Computed values

[PBEsol] Pt₃Ge in C2/m: computed band gap = 0.00 eV
[PBEsol] Mg₃Al₂N₄ in C2/c, +1.2% strain applied along the [100] axis: computed band gap = 2.76 eV